Calculated properties

titanium silicide TiSi2 [#70], freestanding 0.62 nm thick membrane with (010) surface orientation, made, cell setting a shortest and c longest, 9 layers thick, Si termination top and bottom with the cut 0.72 Å above the next Ti layer, ordered adsorbed F at 4.9 nm⁻² on the top side only, 300 K, current flowing along [100], decomposed by projecting onto atomic spheres
functional: DFT-r2SCAN
ballistic conductance fraction on the F adatoms: 1.1 %
G_layer/G_total (ballistic, layer 1 from the top, Si): 3.2 %
G_layer/G_total (ballistic, layer 2 from the top, Ti): 20.9 %
G_layer/G_total (ballistic, layer 3 from the top, Si): 2.8 %
G_layer/G_total (ballistic, layer 4 from the top, Si): 1.3 %
G_layer/G_total (ballistic, layer 5 from the top, Ti): 29.7 %